DFT results

ordered SnS0.5Se1.5 (space group P3m1, No. 156)
functional: LDA
remark: doubtful: it relaxed to a cell whose proportions differ from the given one's by over 8%
density of states within about 0.2 eV of the Fermi level: 0.419 states/eV per atom

ruthenium cobalt silicide RuCoSi2 (space group P4/mmm, No. 123), (001) biaxial strain, ε = -1.5%
functional: GGA-PBEsol
density of states within about 0.2 eV of the Fermi level: 0.504 states/eV per atom
energy relative to the unstrained cell: 8.265 meV/atom
mean in-plane stress, positive in tension: -7.458 GPa